Relaxed structures from a DFT study of As on Ga's site at the P core of the 90° Shockley partial in GaP (F-43m)

They can include metastable forms and reference structures, such as a clean host or a free molecule. Learned potentials proposed many of the starting structures, and made any amorphous part.

The defect in the dipole's cell (AsGa287P288), relaxed in r2SCAN:
576
Lattice="18.8726 -18.9398 0.0166 21.1277 18.9398 -0.0294 0 0 15.4207" pbc="T T T"
P 19.637 -16.174 0.012
Ga 21.844 -15.376 0.013
P 15.074 -13.009 0.015
P 21.751 -13.012 0.008
Ga 17.308 -12.219 0.013
P 17.283 -9.853 0.009
P 10.561 -9.849 0.027
Ga 19.516 -9.069 0.005
P 19.557 -6.705 0.004
Ga 8.267 -5.871 0.018
Ga 15.107 -5.9 0.001
Ga 28.382 -5.948 0.009
P 28.443 -3.574 0.011
P 8.176 -3.512 0.014
P 21.916 -3.548 -0.004
Ga 3.652 -2.75 0.013
Ga 17.504 -2.76 0.001
P 17.831 -0.412 0.001
Ga 1.041 0.401 0.017
Ga 7.588 0.393 0.049
P 34.075 2.719 0.012
P 20.337 2.758 -0.001
P 27.091 2.777 0.003
Ga 16.006 3.595 -0.001
Ga 22.575 3.565 0.004
Ga 36.303 3.566 -0.006
P 16.079 5.937 0
P 22.685 5.926 0.001
P 29.427 5.887 0.05
Ga 18.282 6.715 -0.005
Ga 24.922 6.715 0.012
Ga 31.678 6.699 0.009
P 18.301 9.069 -0.006
P 24.957 9.079 0.002
Ga 13.877 9.815 0
Ga 20.508 9.867 -0.01
Ga 27.193 9.873 0.016
P 13.848 12.172 0.021
P 20.465 12.229 -0.018
P 27.166 12.241 -0.004
Ga 22.679 13.025 -0.015
P 22.562 15.385 -0.025
P 3.288 -0.397 0.068
Ga 29.404 3.504 0.118
Ga 30.649 -2.851 0.165
Ga 13.387 0.581 0.232
P 31.259 -0.575 0.769
Ga 11.161 0.582 1.291
P 33.325 -0.592 1.655
P 11.776 -3.427 1.789
P 10.552 2.829 1.821
P 16.317 -16.169 1.94
Ga 18.537 -15.369 1.942
P 18.428 -13.011 1.938
P 25.042 -12.981 1.911
Ga 13.914 -12.25 1.944
Ga 20.647 -12.224 1.934
P 13.913 -9.863 1.936
P 20.618 -9.863 1.931
P 27.221 -9.861 1.91
Ga 16.16 -9.068 1.939
Ga 22.832 -9.068 1.929
Ga 29.44 -9.14 1.917
P 29.433 -6.802 1.92
P 16.204 -6.696 1.941
P 22.865 -6.709 1.927
P 9.454 -6.625 1.942
Ga 18.452 -5.915 1.934
Ga 25.081 -5.934 1.923
Ga 11.715 -5.812 1.876
P 18.583 -3.551 1.938
P 25.175 -3.571 1.922
P 4.822 -3.524 1.947
Ga 33.746 -2.918 1.918
Ga 20.831 -2.75 1.925
Ga 27.382 -2.804 1.938
Ga 14.129 -2.7 1.905
P 21.121 -0.394 1.923
P 27.686 -0.442 1.887
Ga 23.369 0.412 1.889
Ga 37.734 0.411 1.894
P 17.047 2.746 1.923
P 4.069 2.765 1.922
P 23.691 2.765 1.926
Ga 32.832 3.438 1.943
Ga 6.239 3.611 1.888
Ga 19.257 3.551 1.929
Ga 25.966 3.552 1.949
Ga 12.716 3.666 1.894
P 32.792 5.842 1.928
P 19.365 5.912 1.923
P 26.049 5.919 1.943
P 12.764 5.994 1.917
Ga 8.369 6.739 1.869
Ga 14.98 6.711 1.919
Ga 21.582 6.717 1.928
P 14.986 9.058 1.923
P 21.617 9.08 1.92
P 28.336 9.078 1.947
Ga 17.189 9.842 1.917
Ga 23.841 9.88 1.927
P 17.147 12.197 1.91
P 23.812 12.245 1.916
Ga 19.344 13.004 1.907
Ga 26.042 13.051 1.924
P 19.22 15.363 1.891
Ga 21.415 16.172 1.896
P 21.089 18.532 1.905
Ga 9.443 -9.02 1.959
Ga 31.629 -6.054 1.999
Ga 7.056 -2.68 1.979
P 14.635 -0.387 1.978
Ga 4.441 0.408 1.979
Ga 16.833 0.385 1.954
Ga 28.308 6.689 1.982
P 31.581 -3.713 2.114
P 6.728 -0.326 2.099
P 30.482 2.664 2.087
Ga 29.842 0.376 2.395
P 11.312 -0.35 3.52
Ga 34.285 0.386 3.736
Ga 26.12 -9.114 3.843
P 26.122 -6.772 3.849
P 12.819 -6.632 3.836
Ga 28.34 -6.088 3.85
P 28.332 -3.765 3.845
Ga 10.757 -2.642 3.768
P 24.387 -0.405 3.836
P 36.582 -0.415 3.767
Ga 1.06 0.404 3.841
Ga 26.594 0.388 3.775
P 13.742 2.759 3.809
P 7.279 2.888 3.836
Ga 15.952 3.529 3.84
Ga 36.293 3.551 3.833
Ga 9.477 3.653 3.766
P 16.052 5.887 3.837
P 9.467 5.993 3.79
Ga 11.672 6.739 3.841
Ga 18.259 6.687 3.845
P 18.29 9.046 3.837
P 11.666 9.076 3.843
Ga 20.497 9.855 3.844
P 20.459 12.216 3.832
P 27.22 12.298 3.849
Ga 16.05 12.956 3.844
Ga 22.67 13.016 3.838
P 22.547 15.375 3.825
Ga 18.119 16.169 3.815
P 19.644 -16.174 3.867
Ga 21.852 -15.378 3.869
P 15.067 -13.024 3.867
P 21.745 -13.021 3.862
Ga 17.303 -12.229 3.864
Ga 23.95 -12.23 3.853
P 10.562 -9.865 3.879
P 17.282 -9.865 3.862
P 23.912 -9.877 3.854
Ga 19.513 -9.077 3.859
Ga 12.797 -9.024 3.858
P 19.556 -6.714 3.858
Ga 15.088 -5.874 3.867
Ga 21.78 -5.917 3.854
Ga 8.339 -5.766 3.875
P 21.903 -3.556 3.854
P 34.837 -3.625 3.857
P 15.188 -3.506 3.875
P 8.357 -3.354 3.875
Ga 3.629 -2.76 3.861
Ga 24.125 -2.763 3.851
Ga 17.483 -2.745 3.867
P 3.288 -0.403 3.862
P 17.822 -0.396 3.92
Ga 13.523 0.381 3.885
Ga 20.071 0.401 3.88
P 27.069 2.721 3.892
P 34.042 2.736 3.851
P 20.347 2.759 3.856
Ga 22.586 3.563 3.855
P 22.695 5.929 3.854
P 29.425 5.86 3.933
Ga 24.932 6.729 3.865
Ga 31.679 6.678 3.867
P 24.975 9.101 3.855
Ga 13.888 9.794 3.859
Ga 27.218 9.911 3.866
P 13.871 12.133 3.882
Ga 29.396 3.469 4.012
Ga 30.449 -2.922 4.069
Ga 7.722 0.58 4.098
P 29.872 -0.617 4.659
Ga 9.941 0.573 5.162
P 27.801 -0.604 5.538
P 33.404 -0.476 5.712
Ga 37.716 0.399 5.707
P 10.518 2.818 5.677
Ga 12.721 3.566 5.744
Ga 8.372 6.728 5.734
P 19.236 15.367 5.742
P 21.106 18.541 5.736
P 16.295 -16.179 5.792
Ga 18.523 -15.381 5.794
P 18.418 -13.02 5.794
P 25.039 -12.982 5.793
Ga 13.945 -12.217 5.796
Ga 20.64 -12.233 5.791
P 20.609 -9.871 5.788
P 27.223 -9.866 5.77
P 13.929 -9.843 5.783
Ga 16.172 -9.061 5.789
Ga 22.823 -9.079 5.78
Ga 29.438 -9.127 5.791
Ga 9.442 -9.027 5.806
P 29.434 -6.788 5.795
P 16.216 -6.696 5.783
P 22.853 -6.722 5.783
P 9.451 -6.632 5.8
Ga 31.642 -6.061 5.824
Ga 25.069 -5.963 5.78
Ga 18.462 -5.916 5.786
Ga 11.71 -5.816 5.782
P 18.596 -3.556 5.785
P 25.145 -3.609 5.787
P 4.796 -3.55 5.784
P 11.762 -3.426 5.778
Ga 27.354 -2.915 5.766
Ga 20.844 -2.754 5.789
Ga 33.735 -2.84 5.774
Ga 7.017 -2.695 5.783
Ga 14.086 -2.68 5.823
P 21.156 -0.401 5.795
Ga 4.284 0.399 5.821
Ga 16.674 0.398 5.835
Ga 23.385 0.418 5.782
P 17.021 2.75 5.778
P 4.062 2.767 5.784
P 23.68 2.771 5.79
Ga 19.246 3.544 5.777
Ga 32.913 3.531 5.824
Ga 6.242 3.609 5.786
Ga 25.943 3.558 5.792
P 12.752 5.921 5.754
P 19.356 5.909 5.776
P 26.043 5.924 5.796
P 32.84 5.902 5.793
Ga 14.97 6.658 5.764
Ga 21.576 6.71 5.778
Ga 28.298 6.702 5.834
P 14.998 8.998 5.76
P 21.61 9.074 5.773
P 28.331 9.085 5.8
Ga 17.193 9.814 5.764
Ga 23.835 9.87 5.779
P 17.167 12.167 5.752
P 23.801 12.233 5.768
Ga 19.353 13.003 5.757
Ga 26.028 13.033 5.769
Ga 21.428 16.178 5.753
P 31.61 -3.716 5.912
P 6.473 -0.382 5.856
P 14.381 -0.328 5.942
P 30.679 2.685 5.956
Ga 31.262 0.379 6.28
P 9.789 -0.375 7.37
Ga 10.402 -2.666 7.616
P 24.552 -0.402 7.648
Ga 34.513 0.349 7.6
Ga 26.856 0.398 7.615
Ga 9.491 3.62 7.621
P 19.637 -16.175 7.723
Ga 21.843 -15.378 7.723
P 15.07 -13.017 7.727
P 21.749 -13.015 7.718
Ga 17.305 -12.223 7.725
Ga 23.946 -12.191 7.709
P 10.561 -9.855 7.736
P 17.282 -9.856 7.721
P 23.925 -9.84 7.708
Ga 19.515 -9.07 7.718
Ga 26.141 -9.076 7.696
Ga 12.805 -9.048 7.714
P 12.846 -6.671 7.69
P 19.558 -6.705 7.719
P 26.168 -6.72 7.707
Ga 28.385 -5.971 7.72
Ga 8.265 -5.872 7.728
Ga 15.107 -5.901 7.712
Ga 21.788 -5.912 7.716
P 34.852 -3.67 7.67
P 28.456 -3.602 7.728
P 8.174 -3.513 7.723
P 15.233 -3.541 7.707
P 21.925 -3.547 7.722
Ga 3.652 -2.751 7.723
Ga 17.503 -2.758 7.712
Ga 24.162 -2.751 7.722
P 17.83 -0.409 7.71
P 36.726 -0.429 7.667
Ga 1.04 0.399 7.729
Ga 20.057 0.404 7.697
P 27.11 2.743 7.696
P 34.071 2.699 7.735
P 7.329 2.774 7.693
P 20.335 2.76 7.708
P 13.811 2.88 7.699
Ga 16.004 3.595 7.707
Ga 22.573 3.567 7.711
Ga 36.298 3.558 7.707
P 16.076 5.936 7.704
P 22.682 5.927 7.711
P 9.46 5.961 7.656
Ga 11.671 6.696 7.68
Ga 18.278 6.715 7.704
Ga 24.921 6.713 7.72
Ga 31.677 6.69 7.721
P 11.671 9.034 7.687
P 18.298 9.068 7.702
P 24.955 9.079 7.711
Ga 13.9 9.734 7.684
Ga 20.505 9.868 7.7
Ga 27.192 9.872 7.725
P 13.9 12.06 7.678
P 20.465 12.229 7.692
P 27.164 12.24 7.705
Ga 16.067 12.921 7.675
Ga 22.678 13.025 7.696
P 22.562 15.385 7.685
Ga 18.133 16.144 7.676
P 3.288 -0.398 7.779
Ga 7.586 0.39 7.758
Ga 29.417 3.47 7.829
P 29.432 5.863 7.759
Ga 30.687 -2.94 7.924
Ga 13.383 0.581 7.942
P 31.226 -0.636 8.535
Ga 11.159 0.58 9.002
P 33.307 -0.649 9.378
P 11.774 -3.426 9.498
P 10.55 2.825 9.533
P 18.431 -13.01 9.649
P 25.038 -12.984 9.622
Ga 20.65 -12.221 9.645
P 13.913 -9.864 9.647
P 20.624 -9.86 9.643
P 27.215 -9.872 9.619
Ga 29.433 -9.167 9.629
Ga 16.16 -9.068 9.65
Ga 22.839 -9.064 9.64
P 29.442 -6.834 9.624
P 22.878 -6.704 9.641
Ga 31.683 -6.252 9.639
Ga 18.452 -5.914 9.646
Ga 25.097 -5.929 9.636
Ga 11.714 -5.812 9.585
P 18.581 -3.549 9.649
Ga 33.76 -2.981 9.608
Ga 14.127 -2.699 9.614
Ga 20.829 -2.748 9.638
P 21.135 -0.393 9.617
P 27.697 -0.436 9.627
Ga 23.392 0.413 9.571
Ga 37.739 0.408 9.611
P 4.067 2.764 9.632
P 17.043 2.753 9.635
P 23.696 2.765 9.628
Ga 25.975 3.537 9.645
Ga 6.238 3.608 9.6
Ga 19.255 3.554 9.638
Ga 12.714 3.661 9.605
P 32.793 5.841 9.64
P 19.361 5.915 9.634
P 26.053 5.909 9.642
P 12.764 5.988 9.628
Ga 8.365 6.73 9.581
Ga 14.984 6.695 9.634
Ga 21.579 6.718 9.638
P 14.992 9.034 9.638
P 21.614 9.081 9.631
Ga 17.19 9.833 9.63
Ga 23.838 9.879 9.636
P 17.153 12.188 9.625
P 23.81 12.245 9.627
Ga 19.348 13 9.621
Ga 26.04 13.051 9.635
P 19.232 15.359 9.61
Ga 21.423 16.171 9.612
P 21.094 18.532 9.62
P 16.32 -16.171 9.652
Ga 18.539 -15.369 9.652
Ga 13.914 -12.25 9.656
Ga 9.442 -9.02 9.666
P 16.203 -6.695 9.652
P 9.452 -6.625 9.65
P 31.674 -3.973 9.74
P 25.221 -3.567 9.657
P 4.821 -3.525 9.658
Ga 27.438 -2.789 9.654
Ga 7.056 -2.682 9.69
P 14.635 -0.385 9.686
Ga 4.441 0.407 9.69
Ga 16.832 0.391 9.662
Ga 32.83 3.436 9.661
Ga 28.311 6.684 9.685
P 28.336 9.075 9.653
P 6.728 -0.328 9.81
P 30.491 2.643 9.81
Ga 29.84 0.358 10.222
P 11.313 -0.35 11.231
Ga 34.273 0.376 11.437
P 12.819 -6.628 11.545
Ga 10.757 -2.642 11.479
P 24.358 -0.401 11.537
P 36.576 -0.417 11.479
Ga 26.547 0.417 11.487
P 13.743 2.759 11.522
P 7.279 2.887 11.547
Ga 36.295 3.552 11.541
Ga 9.476 3.651 11.477
P 9.466 5.99 11.502
P 20.457 12.215 11.55
P 22.548 15.373 11.542
Ga 18.119 16.169 11.527
P 19.65 -16.17 11.578
Ga 21.857 -15.37 11.579
P 15.07 -13.022 11.578
P 21.754 -13.01 11.572
Ga 17.305 -12.228 11.574
Ga 23.96 -12.214 11.564
P 10.562 -9.856 11.588
P 17.285 -9.863 11.572
P 23.934 -9.853 11.564
Ga 19.516 -9.075 11.569
Ga 26.147 -9.078 11.552
Ga 12.798 -9.019 11.567
P 19.559 -6.712 11.567
P 26.182 -6.719 11.557
Ga 28.418 -6.022 11.554
Ga 15.088 -5.872 11.576
Ga 21.784 -5.914 11.564
Ga 8.339 -5.766 11.584
P 21.907 -3.554 11.562
P 28.521 -3.65 11.575
P 34.839 -3.632 11.573
P 15.185 -3.503 11.584
P 8.357 -3.354 11.586
Ga 3.63 -2.761 11.575
Ga 24.131 -2.761 11.562
Ga 17.478 -2.741 11.574
As 30.681 -2.724 11.605
P 3.292 -0.403 11.575
P 17.826 -0.394 11.623
Ga 1.065 0.407 11.553
Ga 13.525 0.382 11.596
Ga 20.077 0.403 11.578
P 27.07 2.737 11.6
P 34.046 2.734 11.56
P 20.348 2.76 11.562
Ga 15.952 3.533 11.557
Ga 22.588 3.561 11.56
P 16.049 5.893 11.563
P 22.696 5.928 11.561
P 29.426 5.873 11.639
Ga 11.672 6.731 11.554
Ga 18.258 6.687 11.561
Ga 24.935 6.724 11.567
Ga 31.68 6.689 11.573
P 18.287 9.046 11.556
P 11.669 9.066 11.557
P 24.976 9.098 11.56
Ga 13.899 9.76 11.583
Ga 20.496 9.854 11.558
Ga 27.218 9.91 11.572
P 13.886 12.09 11.596
P 27.22 12.297 11.558
Ga 16.053 12.948 11.559
Ga 22.669 13.014 11.552
Ga 29.405 3.485 11.719
Ga 7.723 0.58 11.809
P 29.674 -0.524 12.576
Ga 9.943 0.573 12.873
P 27.637 -0.487 13.356
P 33.353 -0.454 13.404
Ga 37.719 0.402 13.412
P 10.519 2.82 13.388
Ga 8.373 6.733 13.443
P 21.108 18.543 13.445
P 16.299 -16.175 13.5
Ga 18.527 -15.378 13.503
P 18.423 -13.016 13.504
P 25.041 -12.978 13.504
Ga 13.955 -12.201 13.505
Ga 20.644 -12.228 13.501
P 20.616 -9.866 13.498
P 27.225 -9.859 13.481
P 13.934 -9.831 13.492
Ga 16.176 -9.055 13.497
Ga 22.831 -9.072 13.489
Ga 29.438 -9.126 13.498
Ga 9.443 -9.022 13.515
P 29.432 -6.783 13.51
P 16.216 -6.692 13.491
P 22.867 -6.715 13.489
P 9.452 -6.629 13.51
Ga 31.632 -6.066 13.507
Ga 25.084 -5.951 13.484
Ga 18.461 -5.913 13.493
Ga 11.711 -5.814 13.492
P 4.798 -3.551 13.495
P 18.591 -3.555 13.49
P 25.184 -3.6 13.477
P 11.762 -3.424 13.489
Ga 20.835 -2.753 13.491
Ga 27.386 -2.826 13.48
Ga 33.721 -2.814 13.468
Ga 7.018 -2.695 13.495
Ga 14.086 -2.679 13.534
P 21.142 -0.399 13.501
Ga 4.286 0.4 13.532
Ga 16.679 0.398 13.544
Ga 23.364 0.424 13.491
P 17.024 2.749 13.491
P 4.063 2.77 13.495
P 23.678 2.774 13.498
Ga 19.25 3.542 13.487
Ga 6.243 3.613 13.496
Ga 12.722 3.567 13.457
Ga 25.94 3.568 13.503
Ga 32.93 3.571 13.526
P 12.753 5.923 13.469
P 19.359 5.907 13.487
P 26.042 5.932 13.504
P 32.851 5.933 13.498
Ga 14.967 6.674 13.495
Ga 21.58 6.707 13.488
Ga 28.295 6.713 13.54
P 14.988 9.021 13.51
P 21.613 9.071 13.484
P 28.331 9.093 13.509
Ga 17.19 9.82 13.484
Ga 23.838 9.866 13.488
P 17.158 12.173 13.478
P 23.803 12.23 13.478
Ga 19.347 13.006 13.474
Ga 26.03 13.031 13.48
P 19.227 15.37 13.46
Ga 21.423 16.18 13.467
P 31.58 -3.706 13.56
P 6.475 -0.381 13.568
P 14.385 -0.328 13.652
P 30.695 2.767 13.671
Ga 31.223 0.471 13.994
P 9.791 -0.374 15.082
Ga 10.404 -2.665 15.328
Ga 34.509 0.373 15.274
Ga 9.493 3.626 15.331
Ga 23.948 -12.188 15.42
P 23.927 -9.836 15.419
Ga 26.144 -9.069 15.409
Ga 12.806 -9.044 15.424
P 12.847 -6.668 15.4
P 26.169 -6.711 15.416
Ga 21.787 -5.912 15.419
P 34.809 -3.644 15.387
P 15.233 -3.541 15.417
Ga 24.148 -2.751 15.406
P 24.482 -0.395 15.384
P 36.718 -0.419 15.366
Ga 20.056 0.403 15.412
Ga 26.739 0.449 15.368
P 7.332 2.778 15.403
P 13.813 2.88 15.411
P 9.463 5.969 15.365
Ga 11.675 6.709 15.391
P 11.67 9.051 15.398
Ga 16.048 12.945 15.392
Ga 18.107 16.154 15.382
